Calculated properties

We ran r2SCAN on r2SCAN+rVV10 geometries on an O atom (in C11H10Co2O5; bonded to C; one of 5 alike) of the adsorbed product of the step CCTBA → CO* + C11H10Co2O5* (CCTBA dissociates at its Co-C bond) on bare α-Al2O3 (0001) substrate (at a coverage of 0.73/nm²) (remark: the product may have lower forms; less sure, as electrons probably drifted into a level that the hole pulls down) and found that its Bader charge of O (with the core hole, counting its charge) is -0.69 e and its adsorbate's gain of Bader electrons with the core hole (which overstates the charge transfer) is 0.15.
We ran r2SCAN on r2SCAN+rVV10 geometries on an O atom (bonded to H and C, and to Zr of the surface; donating an H bond to O) of intact adsorbed CF3COOH on hydroxylated monoclinic ZrO2(-111) surface (4.5 bridging OH/nm²) (at a coverage of 0.75/nm²) (remark: at best metastable, as a reacted form is lower; a bond of the surface opens) and found that its Bader charge of O (ground state) is -1.25 e, its Bader charge of O (with the core hole, counting its charge) is -0.76 e and its adsorbate's gain of Bader electrons with the core hole (which overstates the charge transfer) is 0.27.
When Rh_Ti in rutile titanium dioxide (P4_2/mnm, tetragonal) (charge -1, atom: O with 2 Ti at 1.92 Å and 1 Rh at 2.00 Å, 2.0 Å from the defect) is calculated with r2SCAN meta-GGA, the Bader charge of O (ground state) is -1.07 e and the change in the Bader charge of O (from the perfect crystal) is 0.10 e.
When an O atom (in a molecule with no bond to the surface; bonded to C; one of 6 alike) of intact adsorbed Mo(CO)6 on amorphous InGaZnO4 with 6.9 OH per nm² (coverage 0.86 per nm²) is calculated with r2SCAN on r2SCAN+rVV10 geometries (remark: one small patch, and a learned potential made the glass; the surface is metastable, as it has a lower form), the Bader charge of O (ground state) is -1.15 e, the Bader charge of O (with the core hole, counting its charge) is -0.69 e, the adsorbate's gain of Bader electrons with the core hole (which overstates the charge transfer) is 0.06 and the range of the initial-state O 1s shifts over the like atoms (highest less lowest) is 0.10 eV.
When an O atom (in HO2; bonded to O, and to Si of the surface) of reacted O3 (split into OH (with H from the slab, on Si) and HO2 (with H from the slab, on Si)) on α-cristobalite SiO2(101) with 4.9 Si-H sites per nm² (at a coverage of 0.61/nm²) is calculated with r2SCAN on r2SCAN+rVV10 geometries (remark: other products may be lower), the Bader charge of O (ground state) is -0.82 e.
When a surface O atom (bonded to 2 Hf, and to Hf of the adsorbate; accepting an H bond from O; 0.2 Å below the adsorbate-free surface's top heavy atom) beside intact adsorbed Hf(NMe2)4 on hydroxylated monoclinic HfO2(001) surface (7.6 bridging OH/nm²) (at a coverage of 0.95/nm²) is calculated with r2SCAN on r2SCAN+rVV10 geometries (remark: at best metastable, as a reacted form is lower), the Bader charge of O (ground state) is -1.32 e and the Bader charge of O (with the core hole, counting its charge) is -0.80 e.
We ran r2SCAN meta-GGA on Pt_Mg in magnesium oxide (defect charge of +2) and found that its Bader charge of O (mean over 6 atoms 2.0 Å from the defect's centre) is -1.38 e and its Bader charge of Mg (mean over 9 atoms 3.0 Å from the defect's centre) is 1.67 e.
When an O atom (bonded to C, and to Al of the surface; one of 2 alike) of intact adsorbed CO2 on adsorbate-free Al(111) (at a coverage of 0.91/nm²) is calculated with r2SCAN on r2SCAN+rVV10 geometries (remark: at best metastable, as a reacted form is lower), the Bader charge of O (ground state) is -1.37 e, the Bader charge of O (with the core hole, counting its charge) is -0.85 e and the adsorbate's gain of Bader electrons with the core hole (which overstates the charge transfer) is 0.79.
When a surface O atom (bonded to 2 H and Zn; donating an H bond to O; 0.6 Å above the adsorbate-free surface's top heavy atom) beside intact adsorbed CO on hydroxylated wurtzite ZnO(0001), with 5.6 bridging OH per nm² (coverage 0.92 per nm²) is calculated with r2SCAN on r2SCAN+rVV10 geometries (remark: the slab has an unscreened polarization field; a bond of the surface opens), the Bader charge of O (ground state) is -1.31 e and the Bader charge of O (with the core hole, counting its charge) is -0.82 e.
When Mg_Ti–Nb_Ti in tetragonal strontium titanate (I4/mcm, tetragonal) (defect charge of -1) is calculated with r2SCAN meta-GGA, the Bader charge of O (one atom 0.2 Å from the defect's centre) is -1.33 e, the Bader charge of O (mean over 2 atoms 2.7 Å from the defect's centre) is -1.33 e, the Bader charge of O (mean over 4 atoms 2.8 Å from the defect's centre) is -1.33 e, the Bader charge of O (mean over 2 atoms 2.9 Å from the defect's centre) is -1.32 e, the Bader charge of O (one atom 3.9 Å from the defect's centre) is -1.32 e and the Bader charge of O (one atom 4.0 Å from the defect's centre) is -1.32 e.
When Ta_Hf–O_i in HZO (Pc, monoclinic) (polar orthorhombic phase, Hf and Zr in alternate (001) planes, charge -1, atom: O with 1 Ta at 2.04 Å, 2 Zr at 2.10 to 2.12 Å and 5 O at 2.29 to 2.52 Å, part of the defect) is calculated with r2SCAN meta-GGA, the Bader charge of O (ground state) is -1.22 e.
When an O atom (bonded to 3 Hf at 2.07 to 2.13 Å; 2.3 Å from the defect's centre; 3.7 Å into the monoclinic HfO2(010) from the electrode's outer plane) at an O vacancy (1.7 Å into the monoclinic HfO2(010) from the electrode's outer plane) in a stack of monoclinic HfO2(010) between Mo(110) electrodes with 5.6 more O per nm² is calculated with r2SCAN meta-GGA (remark: one small model of the interface), the Bader charge of O (ground state) is -1.38 e and the gain of electrons on the atom with a core hole (in the bands within about 1 eV of the Fermi level) is -0.01.
When an O atom (in ClMoO2; bonded to Mo) of reacted MoO2Cl2 (split into ClMoO2 (on Ga and O) and Cl (on Ga)) on bare (010) face of beta-Ga2O3 (at a coverage of 0.73/nm²) is calculated with r2SCAN on r2SCAN+rVV10 geometries (remark: the surface is metastable, as it has a lower form; other products may be lower; less sure, as electrons probably drifted into a level that the hole pulls down), the Bader charge of O (with the core hole, counting its charge) is -0.48 e and the adsorbate's gain of Bader electrons with the core hole (which overstates the charge transfer) is 0.52.
We ran r2SCAN on r2SCAN+rVV10 geometries on an O atom (in O2Ru; bonded to Ru, and to 2 Si of the surface) of reacted RuO4 (split into ORu (on Si) and 3 × O (on Si)) on NH2/H-terminated Si(100)-(2×1) (one of each per dimer, all NH2 on the same side of the dimer row) (at a coverage of 0.85/nm²) (remark: other products may be lower) and found that its Bader charge of O (ground state) is -1.59 e, its Bader charge of O (with the core hole, counting its charge) is -0.97 e and its adsorbate's gain of Bader electrons with the core hole (which overstates the charge transfer) is 0.51.
When N_O–Zr_La in A-type lanthanum oxide (net charge 0, at the O lattice position having 4 La atoms 2.37 to 2.45 Å away) is calculated with r2SCAN meta-GGA, the Bader charge of O (mean over 3 atoms 2.2 Å from the defect's centre) is -1.37 e, the Bader charge of La (mean over 3 atoms 2.8 Å from the defect's centre) is 2.05 e, the Bader charge of O (mean over 6 atoms 3.9 Å from the defect's centre) is -1.43 e, the Bader charge of O (one atom 4.0 Å from the defect's centre) is -1.37 e, the Bader charge of La (mean over 2 atoms 4.2 Å from the defect's centre) is 2.10 e and the Bader charge of La (one atom 4.6 Å from the defect's centre) is 2.08 e.
When Mo_In–V_In in bixbyite indium oxide (net charge 0, on 6-fold In (In–O distance 2.18 Å) and 6-fold In (In–O distances 2.13 to 2.23 Å) sites) is calculated with r2SCAN meta-GGA, the Bader charge of O (mean over 2 atoms 3.0 Å from the defect's centre) is -1.23 e, the Bader charge of O (one atom 3.5 Å from the defect's centre) is -1.20 e, the Bader charge of O (mean over 2 atoms 3.9 Å from the defect's centre) is -1.25 e, the Bader charge of In (mean over 2 atoms 4.4 Å from the defect's centre) is 1.94 e and the Bader charge of In (one atom 5.0 Å from the defect's centre) is 1.94 e.
We ran r2SCAN meta-GGA on La_Zr in zircon-type ZrSiO4 (defect charge of -1) and found that its Bader charge of O (mean over 4 atoms 2.3 Å from the defect's centre) is -1.49 e, its Bader charge of O (mean over 4 atoms 2.5 Å from the defect's centre) is -1.50 e, its Bader charge of Si (mean over 2 atoms 3.1 Å from the defect's centre) is 3.19 e, its Bader charge of Zr (mean over 4 atoms 3.7 Å from the defect's centre) is 2.75 e and its Bader charge of Si (one atom 3.7 Å from the defect's centre) is 3.19 e.
When an O atom (in C5O5W; bonded to C; one of 2 alike) of reacted W(CO)6 (split into C5O5W (on Ta) and CO (on Ta)) on adsorbate-free Ta(110) (at a coverage of 0.81/nm²) is calculated with r2SCAN on r2SCAN+rVV10 geometries (remark: other products may be lower; a charge-transfer final state, so the main line may lie higher), the Bader charge of O (with the core hole, counting its charge) is -0.72 e and the adsorbate's gain of Bader electrons with the core hole (which overstates the charge transfer) is 0.87.
We ran r2SCAN meta-GGA on an O atom (bonded to 1 Zr at 2.02 Å and 3 Ti at 2.09 to 2.11 Å; 3.0 Å from the defect's centre; 1.1 Å outside the electrode's outer plane that the polarization points towards) at interstitial N (1.4 Å outside the electrode's outer plane that the polarization points towards) in a stack of TiN(111)/orthorhombic Hf0.5Zr0.5O2/TiN(111) stack (remark: one small model of the interface; the stack's own moments are left out) and found that its Bader charge of O (ground state) is -1.35 e.
When an O atom (bonded to 1 Mg at 1.92 Å, 1 Hf at 1.95 Å and 1 Ti at 1.96 Å; bonded to the added Mg; 2.0 Å into the monoclinic HfO2(010) from the electrode's outer plane) at Mg on Hf's site (3.2 Å into the monoclinic HfO2(010) from the electrode's outer plane) in a stack of monoclinic HfO2(010) between TiN(001) electrodes is calculated with r2SCAN meta-GGA (remark: one small model of the interface; the stack has a lower, rebuilt form), the Bader charge of O (ground state) is -1.35 e and the gain of electrons on the atom with a core hole (in the bands within about 1 eV of the Fermi level) is -0.01.
When an O atom (bonded to C, and to C of the surface) of intact adsorbed acetic acid on bare diamond(100), with symmetric dimers (2×1) (at a coverage of 0.99/nm²) is calculated with r2SCAN on r2SCAN+rVV10 geometries (remark: a lower magnetic state wasn't used; at best metastable, as a reacted form is lower), the Bader charge of O (ground state) is -1.02 e, the Bader charge of O (with the core hole, counting its charge) is -0.61 e and the adsorbate's gain of Bader electrons with the core hole (which overstates the charge transfer) is 0.43.
When an O atom (in C3NiO3; bonded to C; O-C 1.16 Å; one of 2 alike) of the adsorbed product of the step Ni(CO)4 → Ni(CO)3* + CO* on bare Pt(111) (coverage 0.94 per nm²) is calculated with r2SCAN on r2SCAN+rVV10 geometries (remark: the program warned about the relaxation's electronic state; the product may have lower forms), the Bader charge of O (ground state) is -1.10 e, the Bader charge of O (with the core hole, counting its charge) is -0.72 e and the adsorbate's gain of Bader electrons with the core hole (which overstates the charge transfer) is 0.87.
We ran r2SCAN meta-GGA on an excess oxygen atom in a-Ta39Al14N47 (in one cell, at the most stable site, with nearby atoms Al 1.78, Al 1.81, Ta 2.18, Ta 2.29 Å away) (remark: a most stable site has a host atom moved to another place, and a lower one may have been missed; a learned potential made the glass) and found that its Bader charge of O is -1.60 e, its rough partial volume of O is 5.0 Å³ and its largest displacement of a host atom (one of N) is 2.48 Å.
We ran r2SCAN meta-GGA on Sr_La–H_i in rhombohedral lanthanum aluminate (defect charge of 0) and found that its Bader charge of O (one atom 2.9 Å from the defect's centre) is -1.57 e, its Bader charge of O (one atom 3.1 Å from the defect's centre) is -1.57 e, its Bader charge of La (one atom 3.1 Å from the defect's centre) is 2.14 e, its Bader charge of O (one atom 3.2 Å from the defect's centre) is -1.57 e, its Bader charge of O (one atom 3.3 Å from the defect's centre) is -1.56 e and its Bader charge of La (one atom 3.4 Å from the defect's centre) is 2.16 e.